Simulation summary

When BaCu<sub>2</sub>As<sub>2</sub> [I4/mmm, No. 139] is calculated with DFT-PBEsol, the DOS near E<sub>F</sub> (about ±0.4 eV) is 0.435 states/eV per atom.
We ran revTPSS on the rutile SnO<sub>2</sub> (001) surface [P4<sub>2</sub>/mnm, No. 136] (8.0-Å-thick slab) (remark: doubtful: it includes the strain energy of another functional's geometry) and found that its specific surface energy is 2.09 J/m^2.
We ran DFT-PBE on Rh3Ni2 [C2/m] and found that its average volume per atom is 12.9 Å3/atom.
We ran revPBE+D3 on KNa [Pm-3m, No. 221] and found that its DOS near E<sub>F</sub> (about ±0.4 eV) is 0.606 states/eV per atom.
We ran DFT-r2SCAN on NbCoTe<sub>2</sub> [P2<sub>1</sub>/c, No. 14] and found that its theoretical energy band gap is 0.00 eV.
When the (010) surface of GaPN2O [Cm] (8.8 Å film) is calculated with PBE0@PBE, the theoretical lowest direct bandgap is 5.247 eV.
We ran DFT-PBEsol on the (010) surface of α-HGaO2 [Pnma] (6.0 Å film) and found that its E<sub>vac</sub> − E<sub>VBM</sub> is 7.43 eV.
When Bi3Sb3Se2STe6 [Cm] is calculated with r²SCAN+D4 (remark: doubtful: it includes the strain energy of another functional's geometry), the ΔH<sub>mix</sub> relative to BiSbSeTe<sub>2</sub> (R3m) and BiSbSTe<sub>2</sub> (R3m) is 2.387 meV atom⁻¹.
When the AlAs (110) surface (8.0-Å-thick slab) is calculated with DFT-PBEsol, the specific surface energy is 0.80 J/m^2.
In the lab, BP (cubic, F-43m) shows a formation enthalpy of -115.5 kJ/mol (298 K). When wurtzite BP [P63mc] is calculated with DFT (LDA), the E<sub>f</sub> is -0.44 eV/atom.
When a neutral Hg-on-Te antisite (site 2 of 3) in CdHg5Te6 [P31m] (36-atom cell, from the pure elements) is calculated with PET-OMAD-S (machine-learned potential), the E<sub>form</sub> is 1.32 eV.
We ran DFT (LDA) on the (010) surface of Ni2GeSi [P21/m] (5.0 Å film) and found that its DOS near E<sub>F</sub> (about ±0.2 eV) is 0.428 states/eV per atom.